Computed values

- ZrNb₂Mo in P4/mmm: DFT (PBEsol) B0 162 GPa
- Cs₂PaF₇ in C2/c: PET-MAD-S 1.6 (machine-learned potential) enthalpy of formation -3.8 eV/atom
- TiPtSe₄, niobium atom occupying a titanium lattice site in a sheet, 1 in 6: vdW-DF-cx work function φ 4.7 eV
- Rb₂CdCl₂Br₂(001) surface in I4/mmm, 8.4 Å film: DFT (PBEsol) ionization potential (IP) 5.9 eV